wurtzite ZnO with Mg on an Zn site paired with a vacant O site at the 180° domain wall on (21-30) (an IDB* with a kink every 2½ cells, whose step moves those kinks, charge 0, defect at (0.333, 0.667, 0) and (-0.333, 0.333, 0) of the non-polar parent's cell, one defect per 89 Å² of wall) was studied in r²SCAN+rVV10, where its shortest bond of Mg (at its best place at the wall) equals 1.93 Å, its Bader charge of Mg (at its best place at the wall) equals 1.71 e, its shortest bond of Mg (in its preferred domain) equals 1.94 Å and its Bader charge of Mg (in its preferred domain) equals 1.71 e.